According to r²SCAN+rVV10, Lu2Sn2O7(110) (Fd-3m) on InP(110) (F-43m) has a work per unit area to separate the interface into two free surfaces of 0.927 J/m², a closest atomic contact across the interface of 1.63 Å and an interfacial dipole shift of -0.714 eV.